r²SCAN predicts that Al<sub>6</sub>CuRu<sub>5</sub> [P-3m1] has a total magnetic moment per atom of 0.00 Bohr magnetons per atom.